formula & system & theory & remark & ⁴⁷Ti anisotropic hyperfine coupling b (A∥ = a + 2b) [MHz] \\
\hline
4H-silicon carbide & S-on-C substitution paired with a Ti-on-Si substitution (S_C–Ti_Si), 4H polytype, charge +1, spin 1/2, on the quasi-cubic site of C and the quasi-cubic site of Si, about Cs symmetry, nucleus: Ti with 4 C at 1.97 to 2.40 Å, 1 S at 2.39 Å and 1 Si at 2.64 Å, part of the defect and with the most spin & PBEsol on HSE06 geometries & transition-metal guests' couplings missed their lab check; not fully relaxed; the orbital term is left out, and may be large & 8.61 \\
rutile (titanium dioxide) & Pd-on-Ti substitution (Pd_Ti), charge -2, spin 1, about D2h symmetry, nucleus: Ti with 6 O at 1.86 to 2.01 Å, 2.93 Å from the atom with the most spin, mean of 2 alike & PBEsol on HSE06 geometries & hardly checked against measurements for such a metal; the orbital term is left out, and may be large & 0.17 \\